First-principles data

Within r2SCAN+U, Ti$_{2}$O$_{3}$ (titanium(III) oxide) in No. 61 is found to have a calculated E$_{P}$ at the smallest direct gap of 0.00 eV, a calculated absorption onset offset E$_{onset}$ − E$_{g}$ of 0.07 eV, a birefringence at 589 nm of 0.566 and a n(589 nm) of 2.18.
Within r2SCAN+U+rVV10, DyCuO$_{3}$ in No. 62 (remark: 4f levels left out) is found to have a calculated E$_{P}$ at the smallest direct gap of 0.49 eV and a calculated absorption onset offset E$_{onset}$ − E$_{g}$ of 0.15 eV.